Calculations on a neutral interstitial oxygen atom (O_{i}) in carbon [Fmmm, orthorhombic] (48-atom cell) with GFN1-xTB (tight binding) yield a theoretical electronic gap between occupied and empty levels of 0.061 eV.